Ru7TaTi6 (No. 148) by r2SCAN => shear modulus of elasticity 120 GPa, elastic modulus (E) 308 GPa
V4Ba3O13 (No. 15) by r2SCAN => shear modulus of elasticity 15 GPa, elastic modulus (E) 41 GPa
LiMg3V3O7 (R3) by r2SCAN => shear modulus of elasticity 122 GPa, elastic modulus (E) 296 GPa
In2TlNaSe4 (No. 166) by r²SCAN+rVV10 => shear modulus of elasticity 26 GPa, elastic modulus (E) 66 GPa
IrAg71Al8 (P4/m) by r2SCAN => shear modulus of elasticity 29 GPa, elastic modulus (E) 81 GPa
BiPt2Sm5 (No. 140) by r2SCAN => shear modulus of elasticity 23 GPa, elastic modulus (E) 61 GPa
Al16Gd12Si3O48 (No. 146) by r2SCAN => shear modulus of elasticity 99 GPa, elastic modulus (E) 249 GPa
In5IrSc3 (No. 189) by r2SCAN => shear modulus of elasticity 40 GPa, elastic modulus (E) 103 GPa
Sn6NiHo2 (No. 65) by r2SCAN => shear modulus of elasticity 45 GPa, elastic modulus (E) 112 GPa
Au4Ca2K (No. 139) by r2SCAN => shear modulus of elasticity 17 GPa, elastic modulus (E) 44 GPa
MoCr5Sc4O24 (No. 35) by r²SCAN+rVV10 => shear modulus of elasticity 25 GPa, elastic modulus (E) 60 GPa
dipotassium pentafluoroaluminate (No. 63) by r2SCAN => shear modulus of elasticity 17 GPa, elastic modulus (E) 45 GPa